DFT results

- solid Bi(iPr)3, molecular crystal, space group Pc, 2 formula units per primitive cell: rev-vdW-DF2 (remark: the crystal's vibrations may need more k-points) lowest optical phonon frequency at Γ 25 cm-1